First-principles data

Within B3LYP-D4/C-PCM, the third intermediate in the aqueous cleavage of the Si-Si bond of Si(SiH3)F2-SiH3 (a cluster model of silicon) by F⁻ (6 further explicit waters, etchant at 1 mol/L, associative path; at this point: with the bond broken and a new group on the center) is found to have a Si-Si distance (bond to the leaving group) of 5.282 Å, a Si-O distance (new bond) of 1.679 Å and an angle between the new bond and the bond to the leaving group of 68 degrees.
the second intermediate in the aqueous oxidation of the Si-Si bond of SiF3-SiH2PH2 (a cluster model of phosphorus-doped silicon) by H2O2 (3 further explicit waters, etchant at 1 mol/L, multistep oxidation; at this point: adduct) was studied in B3LYP-D4/C-PCM, where its Si-Si distance (bond to the leaving group) equals 2.364 Å, its Si-O distance (new bond) equals 1.775 Å and its angle between the new bond and the bond to the leaving group equals 87 degrees.
Within B3LYP-D4/C-PCM, TS2 of Si–Si bond oxidation by HO$_2$⁻(aq), SiH(SiH$_3$)$_2$–SiH$_3$ silicon model cluster (2 further explicit waters, etchant at 1 mol/L, multistep oxidation; at this point: Si-O forms, Si-Si breaks, O-O breaks and H transfer) is found to have a Si-Si distance (bond to the leaving group) of 2.477 Å, a magnitude of the imaginary frequency of 503 cm-1, a Si-O distance (forming bond) of 2.531 Å and an angle between the forming bond and the bond to the leaving group of 42 degrees.
Within B3LYP-D4/C-PCM, the second transition state in the aqueous cleavage of the Si-Si bond of SiH(OSiH3)2-SiH3 (a cluster model of silicon's native oxide) by OH⁻ with N(CH3)4⁺ (3 further explicit waters, etchant at 1 mol/L, its parts already together, associative path; at this point: Si-Si breaks) is found to have a Si-Si distance (bond to the leaving group) of 2.920 Å and a magnitude of the imaginary frequency of 68 cm-1.
Within B3LYP-D4/C-PCM, the second transition state in the aqueous cleavage of the Si-Si bond of SiF3-SiH3 (a cluster model of silicon) by acid hydrolysis with H3O⁺ (3 further explicit waters, etchant at 1 mol/L, associative path; at this point: Si-Si breaks and H transfer) is found to have a Si-Si distance (bond to the leaving group) of 3.131 Å and a magnitude of the imaginary frequency of 207 cm-1.
Within B3LYP-D4/C-PCM, the second transition state in the aqueous oxidation of the Si-Si bond of SiF3-SiH3 (a cluster model of silicon) by H2O2 with HCl (3 further explicit waters, etchant at 1 mol/L, its parts already together, multistep oxidation; at this point: 2 Si-O bonds form, Si-Si breaks and O-O breaks) is found to have a Si-Si distance (bond to the leaving group) of 2.408 Å, a magnitude of the imaginary frequency of 316 cm-1, a Si-O distance (forming bond) of 2.823 Å and an angle between the forming bond and the bond to the leaving group of 107 degrees.
Within B3LYP-D4/C-PCM, the first transition state in the aqueous cleavage of the Si-Si bond of SiH(OSiH3)(SiH3)-SiH3 (a cluster model of silicon's native oxide) by NH2O⁻ (3 further explicit waters, etchant at 1 mol/L, associative path; at this point: Si-O forms and H transfer) is found to have a Si-Si distance (bond to the leaving group) of 2.345 Å, a magnitude of the imaginary frequency of 452 cm-1, a Si-O distance (forming bond) of 2.564 Å and an angle between the forming bond and the bond to the leaving group of 78 degrees.
Within B3LYP-D4/C-PCM, the second transition state in the aqueous cleavage of the Si-Si bond of SiH(SiH3)(OH)-SiH3 (a cluster model of silicon) by NH2O⁻ (3 further explicit waters, etchant at 1 mol/L, associative path; at this point: Si-Si breaks) is found to have a Si-Si distance (bond to the leaving group) of 3.366 Å and a magnitude of the imaginary frequency of 55 cm-1.
Within B3LYP-D4/C-PCM, the third intermediate in the aqueous cleavage of the Si-Si bond of SiH(NH2)2-SiH3 (a cluster model of silicon-rich nitride) by HF (3 further explicit waters, etchant at 1 mol/L, associative path; at this point: adduct) is found to have a Si-Si distance (bond to the leaving group) of 2.416 Å.
the first transition state in the aqueous cleavage of the Si-Si bond of SiH(SiH3)(OH)-SiH3 (a cluster model of silicon) by F⁻ with NH4⁺ (3 further explicit waters, etchant at 1 mol/L, its parts already together, associative path; at this point: Si-F forms) was studied in B3LYP-D4/C-PCM, where its Si-Si distance (bond to the leaving group) equals 2.349 Å, its magnitude of the imaginary frequency equals 58 cm-1, its Si-F distance (forming bond) equals 2.097 Å and its angle between the forming bond and the bond to the leaving group equals 81 degrees.
Within B3LYP-D4/C-PCM, the first intermediate in the aqueous cleavage of the Si-Si bond of SiH(OSiH3)(SiH3)-SiH3 (a cluster model of silicon's native oxide) by F⁻ with NH4⁺ (3 further explicit waters, etchant at 1 mol/L, its parts already together, associative path; at this point: adduct) is found to have a Si-Si distance (bond to the leaving group) of 2.352 Å, a Si-F distance (new bond) of 1.857 Å and an angle between the new bond and the bond to the leaving group of 87 degrees.
the second transition state in the aqueous cleavage of the Si-Si bond of Si(SiH3)3-SiH3 (a cluster model of silicon) by water (helped by H3PO4) (3 further explicit waters, etchant at 1 mol/L, associative path; at this point: Si-Si breaks) was studied in B3LYP-D4/C-PCM, where its Si-Si distance (bond to the leaving group) equals 2.738 Å and its magnitude of the imaginary frequency equals 86 cm-1.
the first transition state in the aqueous oxidation of the Si-Si bond of Si(NH2)3-SiH3 (a cluster model of silicon-rich nitride) by H2O2 (3 further explicit waters, etchant at 1 mol/L, multistep oxidation; at this point: Si-O forms) was studied in B3LYP-D4/C-PCM, where its Si-Si distance (bond to the leaving group) equals 2.334 Å, its magnitude of the imaginary frequency equals 63 cm-1, its Si-O distance (forming bond) equals 2.435 Å and its angle between the forming bond and the bond to the leaving group equals 76 degrees.
the first intermediate (INT1) of the HF$_2$⁻-induced Si-Si bond cleavage in Si(SiH$_3$)F$_2$-SiH$_3$ (silicon cluster model) in water (6 further explicit waters, etchant at 1 mol/L, associative path; at this point: adduct) was studied in B3LYP-D4/C-PCM, where its Si-Si distance (bond to the leaving group) equals 2.353 Å.
the second intermediate in the aqueous cleavage of the Si-Si bond of Si(SiH3)2F-SiH3 (a cluster model of silicon) by water (helped by NH3) (3 further explicit waters, etchant at 1 mol/L, associative path; at this point: with the bond broken and a new group on the center) was studied in B3LYP-D4/C-PCM, where its Si-Si distance (bond to the leaving group) equals 3.974 Å, its Si-O distance (new bond) equals 1.647 Å and its angle between the new bond and the bond to the leaving group equals 74 degrees.
Within B3LYP-D4/C-PCM, the first intermediate (INT1) of the OH⁻-induced Si-Si bond cleavage in SiH$_2$(SiH$_3$)-SiH$_3$ (silicon cluster model) in water (1 further explicit water, etchant at 1 mol/L, associative path; at this point: adduct) is found to have a Si-Si distance (bond to the leaving group) of 2.345 Å, a Si-O distance (new bond) of 1.823 Å and an angle between the new bond and the bond to the leaving group of 98 degrees.
the second intermediate in the aqueous cleavage of the Si-Si bond of SiF3-SiF3 (a cluster model of silicon) by F⁻ (3 further explicit waters, etchant at 1 mol/L, associative path; at this point: adduct) was studied in B3LYP-D4/C-PCM, where its Si-Si distance (bond to the leaving group) equals 2.383 Å, its Si-O distance (new bond) equals 1.944 Å and its angle between the new bond and the bond to the leaving group equals 85 degrees.
Within B3LYP-D4/C-PCM, TS2 of the water-mediated Si-Si bond cleavage in aqueous solution for the silicon model cluster Si(SiH$_3$)F$_2$-SiH$_3$ (6 further explicit waters, in pure water, associative path; at this point: Si-Si breaks) is found to have a Si-Si distance (bond to the leaving group) of 3.445 Å and a magnitude of the imaginary frequency of 54 cm-1.
Within B3LYP-D4/C-PCM, the second intermediate in the aqueous cleavage of the Si-Si bond of SiF3-SiF3 (a cluster model of silicon) by HF2⁻ (3 further explicit waters, etchant at 1 mol/L, associative path; at this point: adduct) is found to have a Si-Si distance (bond to the leaving group) of 2.404 Å.
the intermediate in the aqueous cleavage of the Si-Si bond of SiF3-SiH2SiH3 (a cluster model of silicon) by HF (3 further explicit waters, etchant at 1 mol/L, associative path; at this point: adduct) was studied in B3LYP-D4/C-PCM, where its Si-Si distance (bond to the leaving group) equals 2.342 Å.